| Formula | Symmetry | Case | Functional | Remark | Result |
|---|---|---|---|---|---|
| GeSi₅ | Imm2 | - | GGA-PBEsol | - | lattice constant a 3.868 Å; lattice constant b 11.60 Å; lattice constant c 5.469 Å; density 2.883 g/cm³; mean distance to the nearest neighbour 2.358 Å |
| BaCd2S3 | Cmmm | - | GGA-PBEsol | - | lattice constant a 5.212 Å; lattice constant b 15.12 Å; lattice constant c 4.145 Å; density 4.661 g/cm³; mean distance to the nearest neighbour 2.634 Å; shortest distance from Ba to its first shell of neighbours 3.257 Å |
| AlN | F-43m | +1.6% biaxial strain in the (001) plane, other dimensions held | MEAM (force field) | - | energy relative to the unstrained cell 7.949 meV/atom; mean in-plane stress, positive in tension 7.356 GPa |
| W3Mo5N8 | P-3m1 | - | GGA-PBE | doubtful: the cells may differ in a second way, such as a distortion that only some of them made, so their differences needn't come from the stated change | density of states within about 0.4 eV of the Fermi level 0.452 states/eV per atom; energy relative to the Cm order 12.21 meV/atom |
| W₃VSSe₇ | P3m1 | - | LDA | - | net moment 0.02 μB/atom |
| Li₂BiNbO₆ | Amm2 | +3% strain along [010], no Poisson relaxation | GGA-PBE | - | hole mass (harmonic mean over directions) 3.041 m_e; energy relative to the unstrained cell 2.438 meV/atom; uniaxial stress, positive in tension 1.899 GPa |
| IrTiSi₄ | R3̄m | 2 GPa | SevenNet-0 (machine-learned potential) | - | volume 15.6 Å³/atom |
| TaIr₃O₈ | Cmmm | ε_[001] = -0.75%, uniaxial | SevenNet-l3i5 (machine-learned potential) | - | volume 11.3 Å³/atom |